DFT results

When the (010) surface of orthorhombic BeSiN2 (space group Pna21) is calculated with r²SCAN, the surface energy is 2.57 J/m^2.
We ran r2SCAN+rVV10 on tetragonal Mn4SiTe2 (space group I4/mmm) and found that its largest atomic magnetic moment is 3.95 μB and its saturation magnetization is 0.00 T.
We ran r2SCAN+U+rVV10 on monoclinic CoSbO2(PO4) (space group P2/c) and found that its theoretical density is 4.83 g/cc and its E_hull (compound itself excluded from the hull) is 74 meV/atom.
When hexagonal LaCo4B (space group P6/mmm) (compare: mixture) is calculated with RPBE, the electronic band gap from the Hammer–Hansen–Nørskov (RPBE) functional is 0.00 eV.
When tetragonal Ti6Al2N (space group I4/mmm) is calculated with r²SCAN (remark: the magnetic order is undecided), the largest atomic magnetic moment is 0.10 μB, the saturation magnetization is 0.06 T, the modulus of the electron spin polarization P(E_F) is 48 % and the FM stabilisation energy against the most favourable competing order is 0.0 meV per magnetic atom.
When triclinic SrNbO2 (space group P-1) is calculated with r²SCAN, the theoretical density is 5.61 g/cc, the E_hull (compound itself excluded from the hull) is 77 meV/atom, the cohesive energy of the solid is 6.09 eV/atom and the DOS(E_F) is 0.15 per eV per atom.
When GeV2S7 (space group P-1) is calculated with r2SCAN+rVV10 (remark: the magnetic order is undecided), the largest atomic magnetic moment is 0.91 μB, the saturation magnetization is 0.00 T and the FM stabilisation energy against the most favourable competing order is -1 meV per magnetic atom.
We ran r²SCAN on Cu2GaGe (space group P3m1) (no spin) and found that its formation enthalpy is -0.02 eV/atom.